DFT results

Fr2KAt3 (P-3m1, trigonal) / r2SCAN+rVV10 / mean Bader charge (Fr) 0.79 e / mean Bader charge (K) 0.83 e / mean Bader charge (At) -0.80 e
intermetallic Sm5Ir2 (C2/c, monoclinic) / DFT-r2SCAN / electrons per atom (filled shells, Sm 5d) 2.1 / band centre from the Fermi level (filled shells, Sm 5d) -1.90 eV / electrons per atom (filled shells, Ir 5d) 8.1 / band centre from the Fermi level (filled shells, Ir 5d) -2.76 eV
tetragonal Mo2B (I4/mcm) / DFT-r2SCAN / absorption of a small sphere in water (400 to 700 nm) 9.9 μm²/μm³ / absorption of a small sphere in water (700 to 1350 nm) 4.9 μm²/μm³
Y2Mg5 (Ibam) / DFT-r2SCAN / volume 26.2 Å³/atom